Task: estimate the DFT (r2SCAN) result for SnZrS$_{4}$ (P2$_{1}$, no. 4).
Answer: formation energy -1.02 eV per atom

Q: What does PBEsol+DMFT give for GaRuMnTa (110) (F$\bar{4}$3m, no. 216) (6.4 Å thick film)?
A: The largest lasting moment of a d shell in the paramagnet is 3.003 μB and the largest instantaneous moment of a d shell is 3.283 μB.

Q: What does hybrid DFT (HSE06) give for WLa$_{2}$N$_{4}$ (001) (Fddd, no. 70) (13.1 Å thick film)?
A: The mean distance to the nearest neighbour is 2.022 Å, the distance between the film's outermost nuclei is 11.48 Å and the shortest distance between two atoms is 1.854 Å.

Q: What does DFT (r2SCAN) give for GaIn$_{8}$ (I4/mmm, no. 139)?
A: The density is 7.165 g/cm³, the mean distance to the nearest neighbour is 3.149 Å, the lattice constant a is 9.599 Å, the lattice constant c is 4.972 Å and the mean distance from In to its 12 nearest neighbours is 3.312 Å.

Task: estimate the hybrid DFT (HSE06) result for Sr3Ca4 (I4/mmm) (remark: doubtful: it includes the strain energy of another functional's geometry).
Answer: formation energy 0.03 eV per atom

Q: What does HISS give for a Sb substitutional on Si in Cu$_{2}$LaGeSi (I4mm, no. 107) (1-in-5 replacement)?
A: The density of states within about 0.4 eV of the Fermi level is 0.185 states/eV per atom.

Task: estimate the hybrid DFT (HSE06) result for NbVO$_{4}$ (001) (C2/m, no. 12) (12.5 Å thick film).
Answer: mean distance to the nearest neighbour 1.885 Å, distance between the film's outermost nuclei 10.96 Å and shortest distance between two atoms 1.778 Å

Task: estimate the hybrid DFT (HSE06) result for the (110) surface of NiTaO4 (I41md) (9.3 Å film).
Answer: mean distance to the nearest neighbour 1.880 Å, distance between the film's outermost nuclei 9.018 Å and shortest distance between two atoms 1.851 Å

Q: What does SevenNet-l3i5 (machine-learned potential) give for Ni$_{3}$Cu$_{2}$Ti (Imm2, no. 44)?
A: The transverse speed of sound in a polycrystal is 2.871 km/s and the elastic Debye temperature is 417.8 K.

Q: What does DFT (r2SCAN) give for a neutral H interstitial in Zr$_{5}$Ge$_{4}$ (P6$_{3}$/mcm, no. 193) (supercell of 36 atoms)?
A: The largest shift of a host atom is 0.165 Å.

Task: estimate the DFT (r2SCAN) result for NiCrN$_{2}$ (110) (I$\bar{4}$2d, no. 122) (4.5 Å thick film) (remark: doubtful).
Answer: density of states within about 0.2 eV of the Fermi level 0.539 states/eV per atom, spin polarisation near the Fermi level 35.16 % and largest spin moment on one atom 1.579 μB

Q: What does hybrid DFT (HSE06) give for In substituting for Cd in CdZn3Te4 (R3m) (1 in 4)?
A: The computed widest gap near the Fermi level is 1.367 eV and the computed gap between filled and empty levels is 0.000 eV.

Task: estimate the DFT (PBEsol) result for Ni$_{3}$NbCa$_{2}$As$_{4}$ (C222, no. 21).
Answer: density of states within about 0.4 eV of the Fermi level 0.491 states/eV per atom

Task: estimate the SCAN+rVV10 result for Mn substituting for Ta (site 1 of 2) in TiTaC2 (R-3m) (25% Mn).
Answer: density of states within about 0.4 eV of the Fermi level 0.243 states/eV per atom, spin polarisation near the Fermi level -10.12 %, net spin moment of the cell 2.42 μB and largest spin moment on one atom 2.537 μB

Q: What does DFT (r2SCAN) give for a neutral Cu vacancy (next to 6 Au, 4 Cu and 2 Pt) in Cu$_{6}$Au$_{5}$Pt (Immm, no. 71) (supercell of 36 atoms)?
A: The mean outward shift of the defect site's first shell of neighbours is -0.026 Å and the largest shift of a host atom is 0.112 Å.

Q: What does DFT (PBEsol) give for neutral antisite Al on the Y sublattice (17-fold site) in Al$_{9}$Ru$_{2}$Y$_{3}$ (Immm, no. 71) (28-atom host supercell, chemical potentials taken from the elemental phases)?
A: The formation energy is 2.25 eV.

Q: What does PET-MAD-S 1.6 (machine-learned potential) give for InZnPS (11$\bar{2}$0) (R3m, no. 160) (12.0 Å thick film)?
A: The surface energy is 0.55 J/m².

Q: What does hybrid DFT (HSE06) give for HfTiZr4Ga4 (P4/m)?
A: The density of states within about 0.4 eV of the Fermi level is 0.484 states/eV per atom, the spin polarisation near the Fermi level is -7.26 %, the shear modulus (Hill average) is 78.29 GPa, the Young's modulus (Hill average) is 193.2 GPa, the highest zone-centre vibration of the computed cell is 268.7 cm⁻¹ and the largest spin moment on one atom is 1.483 μB.

Task: estimate the hybrid DFT (HSE06) result for a neutral Hf vacancy (15-fold site) in GaHf$_{3}$N (Cmcm, no. 63) (supercell of 30 atoms).
Answer: density of states within about 0.4 eV of the Fermi level 0.363 states/eV per atom

Task: estimate the rVV10 result for a Gd substitutional on Nb in 2H-NbS$_{2}$ (1-in-8 replacement) (remark: doubtful).
Answer: net spin moment of the cell 6.969 μB

Q: What does r2SCAN+rVV10+SOC give for the (010) surface of Ti3Ru (Cmcm) (17.7 Å film) (remark: doubtful: it includes the strain energy of another functional's geometry)?
A: The surface energy is 2.31 J/m².

Q: What does DFT (PBEsol) give for the (110) surface of PbBiO2Cl (Cmcm) (15.3 Å film)?
A: The electron affinity is 3.25 eV.

Task: estimate the HSE12s result for Zn substituting for In in In2CuMnS4 (I-42m) (1 in 8) (remark: doubtful: the cells may differ in a second way, such as a distortion that only some of them made, so their differences needn't come from the stated change).
Answer: density of states within about 0.4 eV of the Fermi level 0.110 states/eV per atom, spin polarisation near the Fermi level -13.13 % and net spin moment of the cell 19.75 μB

Q: What does hybrid DFT (HSE06) give for a neutral Cu-on-Au antisite in AuCu3Zn4 (P4/mmm) (32-atom cell)?
A: The density of states within about 0.4 eV of the Fermi level is 0.212 states/eV per atom.

Q: What does hybrid DFT (HSE06) give for an Au substitutional on Co in Al$_{9}$Co$_{2}$Sr (P6/mmm, no. 191) (1-in-4 replacement)?
A: The substitution energy is 1.39 eV.

Q: What does hybrid DFT (HSE06) give for Sn$_{2}$SrTe$_{3}$ (11$\bar{2}$0) (P$\bar{3}$m1, no. 164) (11.3 Å thick film)?
A: The electron affinity is 3.41 eV.

Task: estimate the DFT (PBEsol) result for CoCu (R-3m).
Answer: longitudinal speed of sound in a polycrystal 5.846 km/s, transverse speed of sound in a polycrystal 3.076 km/s and elastic Debye temperature 462.6 K

Q: What does DFT (PBEsol) give for a neutral Pd vacancy (site 2 of 5) in AuPd$_{14}$Zr (P4/mmm, no. 123) (32-atom host supercell, chemical potentials taken from the elemental phases)?
A: The formation energy is 1.19 eV.

Task: estimate the DFT (PBEsol) result for a neutral O vacancy (next to 1 Mn and 2 Ti) in MnTiO$_{4}$ (Cccm, no. 66) (36-atom host supercell, chemical potentials taken from the elemental phases).
Answer: formation energy 3.21 eV

Task: estimate the DFT (r2SCAN) result for NiSb$_{2}$ (001) (Pa$\bar{3}$, no. 205) (9.3 Å thick film).
Answer: mean distance to the nearest neighbour 2.529 Å, distance between the film's outermost nuclei 7.774 Å and shortest distance between two atoms 2.491 Å

Q: What does DFT (r2SCAN) give for a film with its surfaces parallel to the (100) planes of Rh$_{8}$Cr (around 8 Å thick, {110} surface in the parent cubic setting, substitutional Au on the outermost Rh sites) (remark: doubtful)?
A: The work function is 5.04 eV.

Q: What does MS1 give for a Lu substitutional on Ti (11-fold site) in SnTi$_{2}$ (P6$_{3}$/mmc, no. 194) (1-in-24 replacement)?
A: The density of states within about 0.4 eV of the Fermi level is 0.841 states/eV per atom.